HISS gives a silicon vacancy (V_Si) near the interface of SiO2 with (001)-oriented Si0.75Ge0.25 coherently strained to silicon (interface 1, 5.0 Å into the Si0.75Ge0.25 layer, first shell 1 Ge + 3 Si, E_F at the VBM (Si0.75Ge0.25), μ_Si from elemental Si) (remark: one site in one model; a nearby site is lower; a lower state of another sort isn't counted; not converged with the cell's size; not checked against measurements) a formation energy (charge 0) of 4.16 eV.

optB88-vdW//rev-vdW-DF2 gives Hf(cyclo[CCHCHCHCH])Cp(NH) adsorbed on Hf/N-terminated HfN(100) (remark: the same calculation in rev-vdW-DF2 missed its lab check) a formation energy (against Hf(s), CH4(g), NH3(g) and H2(g)) of 6.30 eV.

hybrid DFT (HSE06) predicts that interstitial O near the Si(001)/Al2O3 interface (5.2 Å into the amorphous Al2O3 from interface 2, the lower (001) face of Si against Al2O3, bonded to 2 Al + 1 O at charge 0, bonded to 3 Al at charge -2, Fermi level at the VBM of Si, against O2 molecules) (remark: one site in one model; its depth differs with its charge; not checked against measurements) has a formation energy (charge -2) of -1.49 eV.

hybrid DFT (HSE06) gives interstitial hydrogen near the interfaces of a Hf0.5Zr0.5O2/SiO2 bilayer dielectric on Si(001) (2.3 Å into the amorphous Hf0.5Zr0.5O2 from interface 2, the first interface of SiO2 with Hf0.5Zr0.5O2, bonded to 1 O at charge +1, bonded to 2 Hf at charge -1, Fermi level at the VBM of Si, against H2 molecules) (remark: one site in one model; not checked against measurements) a formation energy (charge -1) of 0.80 eV.

rev-vdW-DF2 predicts that SiH3SiH2 adsorbate on the Si-terminated (011) surface of IrSi (axis setting b < a < c) precovered with 7.6 Si atoms per nm² (A = 1.57 nm²) (remark: this method missed its lab check on clean surfaces) has a formation energy (against SiH4(g) and H2(g)) of -0.86 eV.

DFT (r2SCAN) gives interstitial H near the Ge(001)/SiO2 interface (5.6 Å into the amorphous SiO2 from interface 2, bonded to 1 O at charge +1, bonded to 1 Si at charge -1, Fermi level at the VBM of Ge, against H2 molecules) (remark: one site in one model; not checked against measurements) a formation energy (charge 0) of 2.43 eV and a formation energy (charge -1) of 2.27 eV.

hybrid DFT (HSE06) gives oxygen vacancy near the Al2SiO5/GaN(0001) interface (4.8 Å from the N-face GaN (000-1) interface (interface 2) into the amorphous Al2SiO5, bonded to 3 Al, E_F at the GaN VBM, O2-molecule reservoir) (remark: one site in one model; includes a wider rearrangement of the stack; not converged with the cell's size; a lower structure may be missing; not checked against measurements) a formation energy (charge +2) of -1.96 eV.

rev-vdW-DF2 gives OCHCC(O)O adsorbed on the Ir(100) surface (remark: this method missed its lab check) a formation energy (against H2O(g), CH4(g) and H2(g)) of 3.64 eV.

HISS gives near-interfacial Zn_i defect in an a-HfO2/a-In3GaZn2O8 stack (7.0 Å into the amorphous In3GaZn2O8 from interface 2, bonded to 4 O at charge +2, Fermi level at the VBM of amorphous In3GaZn2O8, against hcp Zn) (remark: one site in one model; a hybrid's energy for a metal is a doubtful reference; not checked against measurements) a formation energy (charge +2) of -5.92 eV.

hybrid DFT (HSE06) gives V_O near the m-ZrO2(001)/a-SiO2 interface (0.8 Å into the monoclinic ZrO2 from interface 2, at a site bonded to 2 Zr, Fermi level at the VBM of monoclinic ZrO2, against O2 molecules) (remark: one site in one model; a lower electronic state wasn't relaxed; not checked against measurements) a formation energy (charge -2) of 17.06 eV.

RPBE//rev-vdW-DF2 gives SiH2CH3 adsorbed on Si-terminated Mo3Si(110) precovered with 7.4 CH3 per nm² (1.35 nm² cell) (remark: the same calculation in rev-vdW-DF2 missed its lab check on clean surfaces; the layer has a lower arrangement that the search missed) a formation energy (against CH4(g), SiH4(g) and H2(g)) of 0.94 eV and a change in adsorption energy from the clean surface (positive if weaker) of 1.34 eV.

optB88-vdW//rev-vdW-DF2 predicts that additional O adatom on Ru(10-15) already carrying 8.9 O atoms/nm² (A = 1.35 nm²) (remark: the same calculation in rev-vdW-DF2 missed its lab check on clean surfaces; the layer rearranges into a higher form than its reference, and a lower one may exist; the search may have missed a lower arrangement of the layer) has a formation energy (against H2O(g) and H2(g)) of 0.44 eV.

RPBE//rev-vdW-DF2 gives CH2CHCH2 adsorbed on (110)-oriented, Al/Co-terminated CoAl after prior adsorption of 6.6 AlCl per nm² (A = 0.91 nm²) (remark: the same calculation in rev-vdW-DF2 missed its lab check on clean surfaces; an adsorbed state may be short-lived) a formation energy (against CH4(g) and H2(g)) of 4.77 eV and a change in adsorption energy from the clean surface (positive if weaker) of 1.68 eV.

DFT (r2SCAN) predicts that Zn substituting for Al near the a-Al2O3/a-InGaZnO4 interface (0.0 Å into the amorphous InGaZnO4 from interface 1, at a site bonded to 5 O, Fermi level at the VBM of amorphous InGaZnO4, against hcp Zn and fcc Al) (remark: one site in one model; not checked against measurements) has a formation energy (charge +1) of 5.28 eV, a formation energy (charge 0) of 5.80 eV and a formation energy (charge -1) of 6.42 eV.

HISS gives substitutional F at the O site in a-InGaZnO with In:Ga:Zn = 10:1:1 (fourfold O site in the pristine host with Zn at 2.03 Å and In at 2.13, 2.16 and 2.37 Å, E_F = E_C, ½F2 and ½O2 as references) (remark: a learned potential made the glass; not checked against measurements; one site in one model; includes a lasting rearrangement of the glass) a formation energy (charge +1) of -1.13 eV.

HISS predicts that interstitial O near the interface of HfSiO4 on Si(001) (0.8 Å into the amorphous HfSiO4 from interface 2, the lower (001) face of Si against HfSiO4, bonded to 2 Hf at charge 0, bonded to 1 Hf + 1 Si at charge -2, Fermi level at the VBM of Si, against O2 molecules) (remark: one site in one model; includes a wider rearrangement of the stack; the defect moves or rebonds away from this site; not checked against measurements) has a formation energy (charge 0) of -2.82 eV.

r²SCAN+rVV10//rev-vdW-DF2 predicts that atomic H adsorbed on Al/Sc-terminated Al3Sc(111) precovered with 3.0 (Cp) per nm² (2.03 nm² cell) (remark: the same calculation in rev-vdW-DF2 missed its lab check on clean surfaces; the surface itself rearranges; may include a further rebuilding of the surface) has a formation energy (against H2(g)) of -0.38 eV.

HISS predicts that interstitial Cl in amorphous In2O3 (at a site where it rests at charge -1 as a chloride ion, with Cl bonded to In at 2.48 Å, In at 2.82 Å, Fermi level at the conduction band minimum, against ½Cl2) (remark: a learned potential made the glass; not checked against measurements; one site in one model) has a formation energy (charge -1) of -1.63 eV.

HISS gives interstitial O near the SiO2/4H-SiC interfaces on both polar faces (4.9 Å into the 4H-SiC from interface 2, the C face, (000-1), of 4H-SiC against SiO2, bonded to 1 C + 2 Si at charge +2, bonded to 3 Si at charge -2, Fermi level at the VBM of 4H-SiC, against O2 molecules) (remark: one site in one model; not checked against measurements) a formation energy (charge +2) of 0.33 eV, a formation energy (charge +1) of 0.08 eV, a formation energy (charge 0) of 0.64 eV, a formation energy (charge -1) of 4.54 eV and a formation energy (charge -2) of 7.01 eV.

r²SCAN+rVV10//rev-vdW-DF2 predicts that CH2N(CH2)CH2CH2N adsorbed on Co/Si-terminated CoSi2(110) (remark: the same calculation in rev-vdW-DF2 missed its lab check) has a formation energy (against CH4(g), NH3(g) and H2(g)) of 3.62 eV.

DFT (r2SCAN) gives Sb on Si's site near the interface of Si4O5N2 on Si(001) (1.2 Å into the amorphous Si4O5N2 from interface 2, at a site bonded to 1 N + 3 O, Fermi level at the VBM of Si, against rhombohedral Sb and Si) (remark: one site in one model; not checked against measurements) a formation energy (charge -1) of 5.67 eV.

optB88-vdW//rev-vdW-DF2 gives CHCHCC adsorbed on Rh(100) (remark: the same calculation in rev-vdW-DF2 missed its lab check) a formation energy (against CH4(g) and H2(g)) of 4.02 eV.

optB88-vdW//rev-vdW-DF2 predicts that SiHI2 on Si-terminated tetragonal MoSi2(112) with 1.8 C6H6 nm⁻² preadsorbed (A = 1.65 nm²) (remark: the same calculation in rev-vdW-DF2 missed its lab check on clean surfaces) has a formation energy (against HI(g), SiH4(g) and H2(g)) of -2.74 eV.

hybrid DFT (HSE06) gives an O vacancy near the interface of amorphous HfO2 on amorphous Al2O3 (4.1 Å into the amorphous Al2O3 from interface 1, at a site bonded to 3 Al, Fermi level at the VBM of amorphous HfO2, against O2 molecules) (remark: one site in one model; not converged with the cell's size; not checked against measurements) a formation energy (charge +1) of 2.98 eV.

DD-PBE0 gives O interstitial in low-density amorphous InGaZnO4 (5.24 g/cm³) (at a site where it rests at charge 0 as a peroxide ion, with O bonded to Ga at 1.93 Å, Zn at 2.25 Å, In at 2.48 Å, and O bonded to Zn at 2.11 Å, In at 2.15 Å, Zn at 2.38 Å, Fermi level at the conduction band minimum, against ½O2) (remark: a learned potential made the glass; not checked against measurements, and a related check on crystals missed; one site in one model; includes a lasting rearrangement of the glass) a formation energy (charge -2) of -2.90 eV.

optB88-vdW//rev-vdW-DF2 predicts that Mo((CH3)3CN)2(N(CH3)2) adsorbed on Si-terminated Mo5Si3(110) (remark: the same calculation in rev-vdW-DF2 missed its lab check) has a formation energy (against Mo(s), CH4(g), NH3(g) and H2(g)) of 5.92 eV.

HISS predicts that interstitial Si near the interface of SiO2 on Si(001) (model 3) (5.4 Å into the Si from interface 1, bonded to 4 Si at charge +2, bonded to 4 Si at charge -1, Fermi level at the VBM of Si, against Si) (remark: one site in one model; the defect moves or rebonds away from this site; not checked against measurements) has a formation energy (charge 0) of 4.48 eV and a formation energy (charge -1) of 5.97 eV.

HSE06 (relaxed in HSE06) gives interstitial O in amorphous Ga-Zn oxide (Ga:Zn = 1:5) (at a site where it rests at charge 0 as a peroxide ion, with O bonded to Zn at 2.02 Å, Zn at 2.03 Å, Zn at 2.10 Å, and O bonded to Zn at 1.96 Å, Zn at 2.16 Å, Fermi level at the conduction band minimum, against ½O2) (remark: a learned potential made the glass; not checked against measurements, and a related check on crystals missed; one site in one model; includes a lasting rearrangement of the glass) a formation energy (charge -1) of -0.03 eV.

optB88-vdW//rev-vdW-DF2 gives CH2OH adsorbed on Si-terminated ZrSi2(021) (c < a < b) (remark: the same calculation in rev-vdW-DF2 missed its lab check) a formation energy (against CH4(g), H2O(g) and H2(g)) of 0.27 eV.

r²SCAN+rVV10//rev-vdW-DF2 predicts that SiH3SiHSiH3 adsorbed on Ni/Si-terminated NiSi(111) precovered with 7.8 Ni per nm² (1.16 nm² cell) (remark: the same calculation in rev-vdW-DF2 missed its lab check on clean surfaces; an adsorbed state may be short-lived) has a formation energy (against SiH4(g) and H2(g)) of -3.93 eV and a change in adsorption energy from the clean surface (positive if weaker) of -2.70 eV.

DFT (r2SCAN) predicts that interstitial H near the interface of amorphous Al2O3 on amorphous Si3N4 (1.1 Å into the amorphous Si3N4 from interface 2, bonded to 1 O at charge +1, bonded to 1 Al + 1 Si at charge -1, Fermi level at the VBM of amorphous Si3N4, against H2 molecules) (remark: one site in one model; not checked against measurements) has a formation energy (charge 0) of 1.39 eV and a formation energy (charge -1) of 1.98 eV.

DFT (r2SCAN) predicts that interstitial C near the interface of amorphous Al2O3 on amorphous InGaZn4O7 (1.3 Å into the amorphous Al2O3 from interface 2, bonded to 2 O + 1 Zn at charge +2, bonded to 1 Al + 1 In + 2 O at charge 0, Fermi level at the VBM of amorphous InGaZn4O7, against graphite) (remark: one site in one model; not converged with the cell's size; its depth differs with its charge; not checked against measurements) has a formation energy (charge +2) of 0.24 eV.